Simulation summary

1. Al2SbO6 (P4_2/mnm): DFT-HSE06 calculated band gap Eg 0.00 eV
2. Sc2MoC3 (Pbam): DFT-r2SCAN average Bader volume per Sc atom 9.7 Å3, average Bader volume per Mo atom 13.4 Å3, average Bader volume per C atom 13.0 Å3
3. YScGa4 (F-43m): DFT-r2SCAN Y 4d electron count per atom (filled states) 2.2, occupied Y 4d band center relative to the Fermi level -2.22 eV, Sc 3d electron count per atom (filled states) 1.8, occupied Sc 3d band center relative to the Fermi level -1.50 eV, Ga 4s electron count per atom (filled states) 1.0, occupied Ga 4s band center relative to the Fermi level -6.69 eV
4. Cu7Au3Ga4 (C2/m): DFT-r2SCAN hyperbolic bandwidth 0.00 eV, average imaginary part of the interband relative permittivity (800–2500 nm) 31